DFT (PBEsol) run on alpha-titanium, +2.25% uniaxial strain along [0001], other dimensions held (remark: without LO-TO splitting) finished: highest-frequency Γ mode without LO–TO splitting = 168 cm^-1
rSCAN run on fcc ruthenium finished: near-Fermi-level density of states (DOS, window half-width ≈ 0.2 eV) = 1.049 states/eV per atom, average v_F = 7.085 10⁵ m/s, Voigt–Reuss–Hill shear modulus = 192.6 GPa, VRH Young's modulus = 484.4 GPa, elastic constant C11 = 502.9 GPa, elastic constant C12 = 247.7 GPa [measured: Ru (P63/mmc): Young's modulus = 414 GPa (static); Ru (hcp, P63/mmc): shear modulus = 173 GPa]
DFT (PBEsol) run on InScMn2O6 in #164, -1.2% biaxial strain in the (0001) plane finished: strain component in the direction normal to (0001) = 1.165 %
PW91 run on SiSn in P3m1 finished: enthalpy of formation = 0.13 eV/atom